| formula | space group | case | functional | surface formation energy [J m-2] |
|---|---|---|---|---|
| hexagonal Ba3ScTe5(11-20) surface | P63/mcm, No. 193 | - | r²SCAN+rVV10 | 0.55 |
| chalcopyrite BeSiAs2(1 1 0) surface | I-42d, No. 122 | - | r²SCAN+rVV10 | 1.15 |
| tetragonal AgZn2AlSe4(1 0 2) surface | I-4, No. 82 | - | r²SCAN+rVV10 | 0.53 |
| BaMg2Sn2 | P4/nmm | (102) surface | r2SCAN | 0.67 |